Simulation summary

| Compound | Symmetry | Case | Method | Remark | Result |
|---|---|---|---|---|---|
| CuZn | P4/nmm | (112) surface | RPBE | relaxed again to a volume 9% larger than its try's | E_ads(H) from RPBE -0.14 eV; ΔE_ads(CH3) at the RPBE level 1.29 eV; difference in adsorption energy (H minus CH3) calculated with the RPBE functional -1.43 eV |
| (103)-oriented YNi2Si2 surface | I4/mmm | - | RPBE | - | E_ads(H) from RPBE -0.27 eV; E_ads(N) from RPBE -0.72 eV; hydrogen adsorption energy minus nitrogen adsorption energy calculated with the RPBE functional 0.45 eV |
| (001)-oriented GdRu2P2 surface | I4/mmm | - | RPBE | - | E_ads(H) from RPBE -0.32 eV; ΔE_ads(CH3) at the RPBE level 0.52 eV; difference in adsorption energy (H minus CH3) calculated with the RPBE functional -0.84 eV |
| (103)-oriented AcPd2Zn2 surface | I4/mmm | - | RPBE | - | E_ads(H) from RPBE -0.27 eV; ΔE_ads(CO) at the RPBE level -0.78 eV; difference in adsorption energy (H minus CO) calculated with the RPBE functional 0.51 eV |
| (110)-oriented ZrPtAu surface | I4mm | - | RPBE | - | E_ads(H) from RPBE -0.19 eV |
| (011)-oriented CrFeP2 surface | Pmc21 | - | RPBE | - | E_ads(H) from RPBE -0.36 eV |
| ZrPdAu | P4/mmm | (110) surface | RPBE | - | E_ads(H) from RPBE -0.33 eV |
| (111)-oriented C15b NdMgNi4 surface | - | - | RPBE | - | E_ads(H) from RPBE -0.81 eV; E_ads(N) from RPBE -0.65 eV; hydrogen adsorption energy minus nitrogen adsorption energy calculated with the RPBE functional -0.16 eV |
| (112)-oriented ErNi2Si2 surface | P4/nmm | - | RPBE | - | E_ads(H) from RPBE -0.39 eV; E_ads(N) from RPBE -0.31 eV; hydrogen adsorption energy minus nitrogen adsorption energy calculated with the RPBE functional -0.08 eV |
| Hf3Mo2C4 | R-3m | (10-17) surface | RPBE | - | E_ads(H) from RPBE -0.67 eV |
| K3Bi4Te8 | P-3m1 | (0001) surface | RPBE | - | E_ads(H) from RPBE -0.04 eV |
| (101)-oriented SmRhSb surface | Pnma | - | RPBE | - | E_ads(H) from RPBE -0.43 eV; ΔE_ads(CH3) at the RPBE level 0.68 eV; difference in adsorption energy (H minus CH3) calculated with the RPBE functional -1.11 eV |
| Mg8Pt4B | Fd-3m | (111) surface | RPBE | - | E_ads(H) from RPBE -0.24 eV; ΔE_ads(CO) at the RPBE level -0.72 eV; difference in adsorption energy (H minus CO) calculated with the RPBE functional 0.48 eV |
| (111)-oriented Mg4Rh7P6 surface | Im-3m | - | RPBE | - | E_ads(H) from RPBE -0.19 eV; E_ads(O) from RPBE 0.19 eV; hydrogen adsorption energy minus oxygen adsorption energy calculated with the RPBE functional -0.38 eV |
| (210)-oriented MoRhP surface | Pnma | - | RPBE | - | E_ads(H) from RPBE -0.52 eV; E_ads(S) from RPBE -1.66 eV; hydrogen adsorption energy minus sulfur adsorption energy calculated with the RPBE functional 1.15 eV |
| (101)-oriented MoRuAs2 surface | P21/m | - | RPBE | - | E_ads(H) from RPBE -0.34 eV |
| (11-21)-oriented hexagonal palladium silicide surface | - | - | RPBE | - | E_ads(H) from RPBE -0.22 eV; E_ads(S) from RPBE -0.74 eV; hydrogen adsorption energy minus sulfur adsorption energy calculated with the RPBE functional 0.52 eV |
| (001)-oriented FePdSb surface | P4/nmm | - | RPBE | - | E_ads(H) from RPBE 0.55 eV; ΔE_ads(CO) at the RPBE level -0.54 eV; difference in adsorption energy (H minus CO) calculated with the RPBE functional 1.09 eV |
| (100)-oriented PtPb2 surface | I4/mcm | - | RPBE | - | E_ads(H) from RPBE 0.09 eV; ΔE_ads(CO) at the RPBE level -0.32 eV; difference in adsorption energy (H minus CO) calculated with the RPBE functional 0.41 eV |
| (001)-oriented AcNiBC surface | P4/nmm | - | RPBE | - | E_ads(H) from RPBE -0.20 eV |
| (111)-oriented LaIn3 surface | Pm-3m | - | RPBE | - | E_ads(H) from RPBE 0.09 eV; ΔE_ads(CO) at the RPBE level -0.56 eV; difference in adsorption energy (H minus CO) calculated with the RPBE functional 0.64 eV |
| (001)-oriented V4RuRh2Pt surface | Pm | - | RPBE | - | E_ads(H) from RPBE -0.69 eV; E_ads(N) from RPBE -1.56 eV; hydrogen adsorption energy minus nitrogen adsorption energy calculated with the RPBE functional 0.87 eV |
| (100)-oriented Nb5Ge2B surface | I4/mcm | - | RPBE | - | E_ads(H) from RPBE -0.89 eV; E_ads(N) from RPBE -1.64 eV; hydrogen adsorption energy minus nitrogen adsorption energy calculated with the RPBE functional 0.75 eV |
| Mn3InC | Pm-3m | (100) surface | RPBE | - | E_ads(H) from RPBE -0.03 eV; ΔE_ads(CH3) at the RPBE level 0.99 eV; difference in adsorption energy (H minus CH3) calculated with the RPBE functional -1.02 eV |
| LaCoGe | P4/nmm | (001) surface | RPBE | - | E_ads(H) from RPBE 0.06 eV; E_ads(N) from RPBE 0.12 eV; hydrogen adsorption energy minus nitrogen adsorption energy calculated with the RPBE functional -0.06 eV |
| Rh3Zn2Ge | Cmmm | (100) surface | RPBE | - | E_ads(H) from RPBE -0.25 eV; ΔE_ads(CH3) at the RPBE level 1.11 eV; difference in adsorption energy (H minus CH3) calculated with the RPBE functional -1.36 eV |
| NdNiC2 | Amm2 | (111) surface | RPBE | - | E_ads(H) from RPBE -1.12 eV; E_ads(N) from RPBE -0.65 eV; hydrogen adsorption energy minus nitrogen adsorption energy calculated with the RPBE functional -0.48 eV |
| AcPd2Cd2 | I4/mmm | (112) surface | RPBE | - | E_ads(H) from RPBE -0.17 eV; ΔE_ads(CO) at the RPBE level -0.72 eV; difference in adsorption energy (H minus CO) calculated with the RPBE functional 0.54 eV |
| ScCuSn | P63mc | (10-12) surface | RPBE | - | E_ads(H) from RPBE -0.65 eV |
| (112)-oriented SmGa2Al2 surface | I4/mmm | - | RPBE | - | E_ads(H) from RPBE 0.19 eV; E_ads(N) from RPBE -0.54 eV; hydrogen adsorption energy minus nitrogen adsorption energy calculated with the RPBE functional 0.73 eV |
| (210)-oriented zirconium monogermanide surface | Pnma | - | RPBE | - | E_ads(H) from RPBE -0.08 eV; E_ads(N) from RPBE -0.44 eV; hydrogen adsorption energy minus nitrogen adsorption energy calculated with the RPBE functional 0.35 eV |
| CrB-type VB | Cmcm | (010) surface | RPBE | - | E_ads(H) from RPBE -0.63 eV |